Calculated properties

formula & method & Hirshfeld stockholder charge on the first product's iridium atom [e] & length of the new H-H bond in the second product [Å] & Mayer bond order between the two newly bonded H atoms of the second product \\
\hline
gas-phase abstraction Ir(EtCp)(CO)2 + H → Ir(cyclo[C(CHCH3)CHCHCHCH])(CO)2 + H2 & ωB97X-D3(BJ) & 0.05 & 0.76 & 1.00 \\